First-principles data

Within DFT-HSE06, the (100) face of indium gallium phosphide InGa2P3 (C2, monoclinic) (17.7 Å film) is found to have a computed direct band gap of 1.852 eV.